DFT results

At the GW (G0W0 from r2SCAN) level, PbMg₂CdTeSSe₂ in P1 shows a calculated bandgap energy of 2.7 eV. At the r2SCAN+D3(BJ) level, SnInAsSe in P3m1 shows a hole effective mass (harmonic mean over directions) of 0.197 m_0. At the GGA-PBEsol level, CsKAgSb in P21/m (-2.4% biaxial strain in the (001) plane) shows a strain-induced change in total energy of 2.496 meV per atom and a mean in-plane normal stress in the tension-positive convention of -0.456 GPa. According to HSE, HfCo₂B₂ in I4/mmm has a calculated bandgap energy of 0.0 eV.